First-principles data

With DFT-HSE06, we obtain for interstitial Mn in diamond cubic Si (space group Fd-3m) (charge 0, spin 3/2, about C3v symmetry, nucleus: Si with 4 Si at 2.32 to 2.35 Å, 4.8 Å from the atom with the most spin) (remark: the isotropic part lacks core polarization) an isotropic ²⁹Si hyperfine coupling a of -7.71 MHz and an axial ²⁹Si hyperfine coupling b (A∥ = a + 2b) of -1.00 MHz. Calculations on a vacancy of Si next to interstitial H in 3C-SiC (space group F-43m) (3C polytype, charge -1, spin 1, about C3v symmetry, nucleus: Si with 4 C at 1.83 to 1.91 Å, 1.83 Å from the atom with the most spin, mean of 3 alike) with PBEsol on HSE06 geometries (remark: the isotropic part lacks core polarization) yield an isotropic ²⁹Si hyperfine coupling a of 9.72 MHz and an axial ²⁹Si hyperfine coupling b (A∥ = a + 2b) of 0.01 MHz.